amorphous SiO2 with 4.1 OH per nm², MoCl5 adsorbed on a full inhibitor layer of butyltrihydroxysilane (bound by Si(nBu)(OH)3 + H* → SiC4H11O2* + H2O; 2.8 per nm²), 1.45 nm² cell | rev-vdW-DF2//r2SCAN+rVV10 (remark: not checked against measurements; one patch of a glass that a learned potential made; the slab has a lower form) | molecular adsorption energy (negative if bound) -0.92 eV
bare amorphous Al2O3, bis(ethylcyclopentadienyl)ruthenium adsorbed on a full inhibitor layer of (dimethylamino)trimethylsilane (bound by SiMe3(NMe2) → SiC4H12N* + CH3*; 0.9 per nm²), 1.11 nm² cell | r2SCAN+rVV10 (remark: not checked against measurements; one patch of a glass that a learned potential made) | molecular adsorption energy (negative if bound) -1.22 eV
Ru(0001) (clean surface), tetrakis(tert-butoxo)hafnium adsorbed on a full inhibitor layer of 3-hexyne (bound by hexyne → C6H9* + ½ H2; 3.2 per nm²), slab cell with a surface area of 1.57 nm² | r2SCAN+rVV10 (remark: not checked against measurements) | molecular adsorption energy (negative if bound) -1.02 eV
amorphous Si₃N₄ surface with 4.3 NH₂ nm⁻² and 4.3 NH nm⁻², (tert-butylimido)tris(dimethylamido)tantalum adsorbed, slab cell with a surface area of 1.16 nm² | ωB97M-V//r2SCAN+rVV10 (remark: not checked against measurements; crowded by its periodic images; one patch of a glass that a learned potential made; the slab has a lower form) | molecular adsorption energy (negative if bound) -1.27 eV
W(110) (clean surface), MoCl5 adsorbed on a full inhibitor layer of pyridine (bound by pyridine → C5H4N* + ½ H2; 4.7 per nm²), slab cell with a surface area of 1.48 nm² | rev-vdW-DF2//r2SCAN+rVV10 (remark: not checked against measurements; the adsorbed precursor is ionized, so this holds only at about one per cell) | molecular adsorption energy (negative if bound) -1.79 eV